Crystal & System & Functional & Remark & Differential reaction energy per molecule from 2.61 to 3.49 molecules/nm² (negative = favorable) [eV] \\
\hline
uncovered (110) surface of TiO₂ with the rutile structure & ordered monolayer of the thiol C10H5F17S (R-SH → RS* + H*, R = 1H,1H,2H,2H-perfluorodecyl, H* on a surface anion) & optB88-vdW on rev-vdW-DF2 geometries & not checked against measurements; sensitive to the slab's thickness; a small difference, which magnifies errors; at one density or more, protons moved, so the layer isn't quite the equation's product & -2.2 \\